| compound | space group | system | functional | remark | work function change relative to the clean surface [eV] |
|---|---|---|---|---|---|
| Cu | Fm-3m | foreign Sb atom on the (111) crystal face, substitutional Sb on a first-layer Cu site at the base of the {100}-microfaceted (A) step of unreconstructed (557), terrace width 12.4 Å, Sb spacing 7.6 Å along the step | GGA-PBEsol | converged only to about 0.04 eV | 0.01 |